Simulation summary

crystal	system	functional	remark	Gibbs free energy increase at 25 °C between the two points that define the ωB97M-V barrier [kJ/mol]
wet-etch step in which aqueous OH⁻ breaks the Si-H bond of SiGe (modeled as the cluster Si(GeH3)(OH)2-H)	3 additional explicit water molecules, 1 M etchant, associative mechanism	B3LYP-D4/C-PCM	this method missed its lab check	61.2
hydrolytic Si–N scission by the acid H3O⁺(aq) in a Si(NH2)(OH)2-N(SiH3)2 cluster representing silicon nitride	3 additional explicit water molecules, 1 M etchant, associative mechanism	B3LYP-D4/C-PCM	this method missed its lab check; ωB97M-V's Si-N barriers are far below those from measured etch rates	59.7
Si-H bond cleavage in Si(OSiH3)(SiH3)2-H (cluster model of Si native oxide) by aqueous OH⁻	3 additional explicit water molecules, 1 M etchant, associative mechanism	B3LYP-D4/C-PCM	this method missed its lab check; rough, as its top isn't a saddle	35.9
aqueous-phase reaction of HF with Si(SiH3)2(OH)-SiH3 (Si cluster model) that breaks the Si-Si bond	no further explicit waters, etchant at 1 mol/L, direct path with no adduct	B3LYP-D4/C-PCM	this method missed its lab check	161.2
Ge–O bond-breaking reaction in the etching of SiGe oxide by aqueous HF with H3O⁺, modeled by the Ge(OH)2F-OSiH3 cluster	microsolvated by 3 additional H2O, c(preassociated etchant) = 1 mol/L, associative path	B3LYP-D4/C-PCM	this method missed its lab check	35.8
Si cluster model Si(SiH3)3-H undergoing Si-H oxidation by HOCl in water	extra explicit H2O: 3, etchant: 1 mol/L, mechanism: one-step oxidation	B3LYP-D4/C-PCM	this method missed its lab check; B3LYP-D4 and ωB97M-V disagree, so the saddle may be misplaced	97.0
HF2⁻-induced cleavage in water of the Si–Ge bond in a Si(OSiH3)2(GeH3)-GeH3 cluster representing SiGe below its native oxide layer	3 additional explicit water molecules, 1 M etchant, associative mechanism	B3LYP-D4/C-PCM	this method missed its lab check; ωB97M-V's barriers for Ge and SiGe are far above those from measured etch rates	65.9
the aqueous cleavage of the Si-C bond of Si(OSiH3)3-CH3 (a cluster model of a low-k organosilicate) by F⁻ with NH4⁺	3 further explicit waters, etchant at 1 mol/L, its parts already together, direct path with no adduct	B3LYP-D4/C-PCM	this method missed its lab check	209.3
OH⁻-induced splitting of SiH2F-GeH3 (SiGe model cluster) at its Si–Ge bond under aqueous conditions	3 additional explicit water molecules, 1 M etchant, associative mechanism	B3LYP-D4/C-PCM	this method missed its lab check; rough, as its top isn't a saddle; ωB97M-V's barriers for Ge and SiGe are far above those from measured etch rates	35.9
the aqueous cleavage of the Si-O bond of Si(OSiH3)(OH)2-OSiH3 (a cluster model of SiO2) by acetic acid	3 further explicit waters, etchant at 1 mol/L, associative path	B3LYP-D4/C-PCM	this method missed its lab check	79.2
the aqueous oxidation of the Si-Si bond of Si(SiH3)F2-SiH3 (a cluster model of silicon) by peracetic acid with HF	3 further explicit waters, etchant at 1 mol/L, its parts already together, multistep oxidation	B3LYP-D4/C-PCM	this method missed its lab check	47.4
the aqueous cleavage of the Si-O bond of SiF3-OSi(CH3)3 (a cluster model of a silylated oxide or low-k film) by HF2⁻	3 further explicit waters, etchant at 1 mol/L, associative path	B3LYP-D4/C-PCM	this method missed its lab check; rough, as its top isn't a saddle	33.1
the aqueous cleavage of the Si-N bond of Si(OH)3-NHSiF3 (a cluster model of silicon nitride) by acid hydrolysis with H3O⁺	3 further explicit waters, etchant at 1 mol/L, associative path	B3LYP-D4/C-PCM	this method missed its lab check; probably too high, as the hydronium must stay beside the bond; ωB97M-V's Si-N barriers are far below those from measured etch rates	82.6
the aqueous cleavage of the Sc-N bond of Sc(OH)2(H2O)-NHSc(OH)2(H2O) (a cluster model of ScN) by HF	3 further explicit waters, etchant at 1 mol/L, a path on which the metal first binds the new group	B3LYP-D4/C-PCM	this method missed its lab check; the metal has fewer neighbors than in many solids, so may react far more easily than its film; the metal may hold too few waters; ωB97M-V's barriers on metals are below measured ones; forms with a further bridge, which can be much lower, were left out	60.7
aqueous cleavage of the Si-N bond of SiH-NH at a corner of the cage Si4(NH)6, whose other corners bear H (a cluster model of silicon nitride) by acid hydrolysis with H3O⁺	3 additional explicit water molecules, 1 M etchant, associative mechanism	B3LYP-D4/C-PCM	this method missed its lab check; rough, as its top isn't a saddle; ωB97M-V's Si-N barriers are far below those from measured etch rates	12.6
OH⁻-induced splitting of Si(OH)3-OSi(OH)3 (SiO2 model cluster) at its Si–O bond under aqueous conditions	3 additional explicit water molecules, 1 M etchant, associative mechanism	B3LYP-D4/C-PCM	this method missed its lab check	66.9
Si(CH3)2(OH)–OH + H3PO4 (aqueous Si–O cleavage, low-k organosilicate cluster model)	explicit solvation by 3 extra waters, 1 molar etchant, direct channel, not via an adduct	B3LYP-D4/C-PCM	this method missed its lab check	88.6
the aqueous cleavage of the Ge-H bond of Ge(OH)3-H by F⁻	3 further explicit waters, etchant at 1 mol/L, associative path	B3LYP-D4/C-PCM	this method missed its lab check; ωB97M-V's barriers for Ge and SiGe are far above those from measured etch rates	153.4
Sn–O bond-breaking reaction of HBr with the Sn(CH3)(OH)2-OSn(OH)2CH3 cluster (Sn-oxo photoresist model) in water	3 more waters included explicitly, 1 mol dm⁻³ etchant with its components already associated, metal first takes up the new ligand	B3LYP-D4/C-PCM	this method missed its lab check; rough, as its top isn't a saddle; the metal has fewer neighbors than in many solids, so may react far more easily than its film; the metal may hold too few waters; ωB97M-V's barriers on metals are below measured ones; forms with a further bridge, which can be much lower, were left out	41.0
rupture of the Si–Si bond in Si(SiH3)F2-SiH3 (a cluster representing silicon) on acid hydrolysis with H3O⁺ in aqueous medium	explicit solvation by 3 extra waters, 1 molar etchant, direct channel, not via an adduct	B3LYP-D4/C-PCM	this method missed its lab check; probably too high, as the hydronium must stay beside the bond	173.1
breaking of the Si–O bond in the SiO2 model compound Si(OSiH3)(OH)2-OSiH3 by the HO2⁻ ion (its O–O bond remaining unbroken) under aqueous conditions	3 additional explicit water molecules, 1 M etchant, associative mechanism	B3LYP-D4/C-PCM	this method missed its lab check	80.2
aqueous cleavage of the Si-N bond of Si(NH2)3-NH2 (a cluster model of silicon nitride) by HO2⁻ (keeping its O-O bond)	3 additional explicit water molecules, 1 M etchant, associative mechanism	B3LYP-D4/C-PCM	this method missed its lab check; ωB97M-V's Si-N barriers are far below those from measured etch rates	54.3
the aqueous cleavage of the Si-N bond of SiF3-NHSiH3 (a cluster model of silicon nitride) by water (helped by H3PO4)	3 further explicit waters, etchant at 1 mol/L, associative path	B3LYP-D4/C-PCM	this method missed its lab check; ωB97M-V's Si-N barriers are far below those from measured etch rates	19.5
GaCl2(H2O)-NH2 + H2O2 reaction in water (Ga–N bond oxidation, cluster model of GaN)	stepwise oxidative pathway, 1 M etchant, 3 added explicit waters	B3LYP-D4/C-PCM	this method missed its lab check; the metal has fewer neighbors than in many solids, so may react far more easily than its film; the metal may hold too few waters; ωB97M-V's barriers on metals are below measured ones	147.2
aqueous cleavage of the Si-H bond of Si(AsH2)(SiH3)(OH)-H (a cluster model of silicon with arsenic) by HF2⁻	3 additional explicit water molecules, 1 M etchant, associative mechanism	B3LYP-D4/C-PCM	this method missed its lab check	74.0
hydrolytic Si–N scission by liquid H2O in a Si(NH2)3-NHSi(NH2)3 cluster representing silicon nitride	+3 explicit H2O, pure H2O, associative	B3LYP-D4/C-PCM	this method missed its lab check; ωB97M-V's Si-N barriers are far below those from measured etch rates	69.1
H2PO4⁻-promoted Si–O bond hydrolysis of the SiO2 cluster model SiF3-OSiH3 in water	3 additional explicit water molecules, 1 M etchant, associative mechanism	B3LYP-D4/C-PCM	this method missed its lab check	54.9
oxidation of the Si-Si linkage in Si(OH)2F-SiH3 (a molecular model of silicon) in aqueous media with H2O2 as the oxidant	stepwise oxidative pathway, 1 M etchant, 3 added explicit waters	B3LYP-D4/C-PCM	this method missed its lab check	66.9
F⁻-assisted Ge–Si hydrolysis step in the aqueous etching of SiGe (modeled by the Ge(SiH3)(OH)2-SiH3 cluster)	3 additional explicit water molecules, 1 M etchant, associative mechanism	B3LYP-D4/C-PCM	this method missed its lab check; ωB97M-V's barriers for Ge and SiGe are far above those from measured etch rates	147.3
bond-breaking attack by two HF on the Si–C bond of the low-k SiOCH model cluster Si(OSiH3)3–CH3 in water	microsolvated by 3 additional H2O, c(preassociated etchant) = 1 mol/L, associative path	B3LYP-D4/C-PCM	this method missed its lab check	199.3
aqueous cleavage of the Si-O bond of Si(OSi(OH)3)2(OH)-OSi(OH)3 (a cluster model of SiO2) by acid hydrolysis with H3O⁺	3 additional explicit water molecules, 1 M etchant, associative mechanism	B3LYP-D4/C-PCM	this method missed its lab check; probably too high, as the hydronium must stay beside the bond	89.5
aqueous Al(OH)2(H2O)-OAl(OH)2(H2O) + H2O2 reaction (Al–O cleaved, etchant O–O bond preserved, Al2O3 cluster model)	pathway with the entering group first bound to the metal, at 1 M etchant with 3 more explicit waters	B3LYP-D4/C-PCM	this method missed its lab check; the metal has fewer neighbors than in many solids, so may react far more easily than its film; the metal may hold too few waters; ωB97M-V's barriers on metals are below measured ones; forms with a further bridge, which can be much lower, were left out	45.4